DFT results

r2SCAN gives Zr6Au3C4 (space group P63/mmc) (remark: the magnetic order is undecided) a net spin moment of 0.1 μB/atom.
HSE06+D3 gives CsBeSbSiTe2 (space group P2221) a computed direct band gap of 1.13 eV and a ρ_calc of 5.25 g cm⁻³.
r2SCAN gives KTlTiO3 (space group P21/m) a ΔHf of -2.3 eV per atom.
PBEsol predicts that a neutral lanthanum-site vacancy in NaCaLa4Pt6As6 (space group R-3) has a change in net magnetic moment per vacancy of 0.00 μ_B.
Experiment gives Al4SiO8 (mullite, Pbam) a band gap of 7.7 eV (single crystal, 2:1-mullite). HSE06 predicts that Al4SiO8 (space group C2/m) has a computed energy gap of 6.6 eV.
r2SCAN predicts that Sr4Ti4O11 (space group Amm2) has a shear modulus G of 93 GPa and a Young's modulus (Y) of 234 GPa.
PBEsol gives CsLaOs4Si4 (space group P4/mmm) a shear modulus G of 40 GPa and a Young's modulus (Y) of 99 GPa.
r2SCAN predicts that YbIr2Ge2 (space group P4/nmm) has a ΔHf of -0.8 eV per atom.
r2SCAN+D4 predicts that LiB24N24 (space group P2/m) has a ρ_calc of 2.33 g cm⁻³, a formation energy with respect to competing phases of 40 meV/atom and a density of states at the Fermi level of 0.07 per eV per atom.
r2SCAN gives a neutral gallium-site vacancy in alpha-lithium gallate (gallium chemical potential at its upper limit) an E_form of 9.6 eV.
r2SCAN gives Co31Pt9Cu6Ge2 (space group Cm) a volume of 12 Å3/atom.
r2SCAN predicts that Y2Sc6Hf3S9 (space group Cm) has a shear modulus G of 55 GPa and a Young's modulus (Y) of 138 GPa.